w-aluminum nitride, B_{Al}-Ca_{Al}, ground-state configuration in each charge state by HSE06 (remark: it may have changed its form; not checked against measurements) => ΔE_form (-2% biaxial strain, (001) plane, q = -1, EF at VBM) 451 meV
rhombohedral LaAlO3 in R-3c, N on O's site next to a vacancy of Al, in its lowest form at each charge by HSE06 (remark: rough, as the host's stress is far from linear; it may have changed its form; not checked against measurements) => ΔE_form (-2% biaxial strain, (001) plane, q = +2, EF at VBM) 322 meV